According to PBEsol, the (101) surface of Ba3Ni2O6 (space group I4/mmm) (11.4 Å film) (remark: doubtful) has a surface energy of 0.72 J/m2. According to PBEsol, Sr<sub>3</sub>ZnIn (001) (space group Cmcm) (film thickness 5.6 Å) has a surface energy of 0.54 J/m2.